| Crystal | Space group | Theory | Formation energy [eV/atom] |
|---|---|---|---|
| Sr3Cu4Si2 | C2/m | r2SCAN | -0.26 |
| tetragonal LaMn₉Si₄ | I4/mcm | r2SCAN | -0.35 |
| Al2Se2IBr | Cm | r2SCAN+rVV10 | -1.00 |
| hexagonal TiNbSnN | P6̄m2 | r2SCAN | -0.92 |